Simulation summary

We ran DFT-LDA on anatase TiO2 with 2 Dy for Ti and 1 O vacancy in 12 formula units (lowest arrangement found, stress-free, space group P1, the ideal anatase cell's axes a ≤ b) (remark: the same calculation in r2SCAN+rVV10 missed its lab check; the anatase cell may be better seen as another phase, as it has trigonal-prismatic sites; the anatase cell is partly reconstructed) and found that its wavenumber of the soft transverse optical phonon polarised along c is 374 1/cm and its fraction of the a-axis ionic permittivity due to the soft mode is 0.06.